First-principles data

the reactant complex of the gas-phase abstraction GaF3 + SiCl3 → GaF2 + SiCl3F, doublet; r²SCAN-D4//ωB97X-D3(BJ) (remark: not checked against measurements); enthalpy relative to the separated reactants at 298 K: -55.8 kJ mol⁻¹
non-crystalline In-Zn oxide of metal composition In:Zn = 5:1, In atom (bonded to 6 O at 2.12 to 2.34 Å) (the highest in coupling of 3 such), defect-free, quenched sample 4; LAK on r²SCAN geometries (remark: such values missed their lab check, which had only other elements; a learned potential made the glass); ¹¹⁵In NQCC (C_Q): 215 MHz